HSE06-D3(BJ) on r²SCAN+rVV10 geometries predicts that an antiparallel bilayer of SnS2 midway between AbC AcB and AbC BaC stacking (under a vertical pressure of 8 GPa, sites lettered from the bottom, anions in capitals) (remark: not checked against measurements; sensitive to the layer spacing, which this method didn't relax) has an enthalpy relative to the AbC AcB stacking configuration of 96.41 meV per unit cell.